Calculated properties

InGa3S4 (space group P21/m), temperature: 300 / DFT-HSE06 / lattice thermal cond. κ_latt ∥ c (T = 300 K, HSE06, Boltzmann eq.): 2.48 W m-1 K-1
lithium scandium tin oxide (LiScSn3O8) (space group P6_3mc), temperature: 300 / DFT-HSE06 / lattice thermal cond. κ_latt ∥ c (T = 300 K, HSE06, Boltzmann eq.): 9.29 W m-1 K-1 / κ_L enhancement of the isotopically pure crystal over natural abundance at 300 K in HSE06: 2.7 %
palladium platinum sulfide (PdPtS2) (space group Pmmm), temperature: 300 / DFT-HSE06 / lattice thermal cond. κ_latt ∥ c (T = 300 K, HSE06, Boltzmann eq.): 51.65 W m-1 K-1
potassium zinc vanadium oxide (K2ZnV2O7) (space group P-42_1m), temperature: 300 / DFT-HSE06 / lattice thermal cond. κ_latt ∥ c (T = 300 K, HSE06, Boltzmann eq.): 0.59 W m-1 K-1
ZnBeTe2 (space group I-42d), temperature: 300 / DFT-HSE06 / lattice thermal cond. κ_latt ∥ c (T = 300 K, HSE06, Boltzmann eq.): 15.42 W m-1 K-1 / κ_L enhancement of the isotopically pure crystal over natural abundance at 300 K in HSE06: 6.2 %
thallium vanadium oxide (TlV3O8) (space group P2_1/m), temperature: 300 / DFT-HSE06 / lattice thermal cond. κ_latt ∥ c (T = 300 K, HSE06, Boltzmann eq.): 0.34 W m-1 K-1
B2AsP (space group I-42d), temperature: 300 / DFT-HSE06 / lattice thermal cond. κ_latt ∥ c (T = 300 K, HSE06, Boltzmann eq.): 290.59 W m-1 K-1
ScHO (space group F-43m), temperature: 300 / DFT-HSE06 / lattice thermal cond. κ_latt ∥ c (T = 300 K, HSE06, Boltzmann eq.): 23.70 W m-1 K-1
yttrium copper oxide (YCuO3) (space group Pnma), temperature: 300 / DFT-HSE06 / lattice thermal cond. κ_latt ∥ c (T = 300 K, HSE06, Boltzmann eq.): 7.60 W m-1 K-1
InAgSi2As4 (space group I-4), temperature: 300, grain: 50 / DFT-HSE06 / lattice thermal cond. κ_latt ∥ c (T = 300 K, HSE06, Boltzmann eq.): 6.63 W m-1 K-1 / ratio of polycrystalline to single-crystal lattice thermal conductivity for 50 nm grains at 300 K in HSE06: 32 %
zircon-type NbBO4, temperature: 300 / DFT-HSE06 / lattice thermal cond. κ_latt ∥ c (T = 300 K, HSE06, Boltzmann eq.): 49.69 W m-1 K-1
zinc cobalt rhodium oxide (ZnCoRhO4) (space group Imma), temperature: 300 / DFT-HSE06 / lattice thermal cond. κ_latt ∥ c (T = 300 K, HSE06, Boltzmann eq.): 52.16 W m-1 K-1
zinc iridium selenide (ZnIr2Se4) (space group Fd-3m), temperature: 300 / DFT-HSE06 / lattice thermal cond. κ_latt ∥ c (T = 300 K, HSE06, Boltzmann eq.): 19.83 W m-1 K-1
lead telluride (PbTe2) (space group Pa-3), temperature: 300 / DFT-HSE06 / lattice thermal cond. κ_latt ∥ c (T = 300 K, HSE06, Boltzmann eq.): 0.46 W m-1 K-1
barium platinum sulfide (BaPt2S3) (space group P4_12_12), temperature: 300 / DFT-HSE06 / lattice thermal cond. κ_latt ∥ c (T = 300 K, HSE06, Boltzmann eq.): 0.98 W m-1 K-1
Al6Ba3Si2O16 (space group C2), temperature: 300 / DFT-HSE06 / lattice thermal cond. κ_latt ∥ c (T = 300 K, HSE06, Boltzmann eq.): 1.45 W m-1 K-1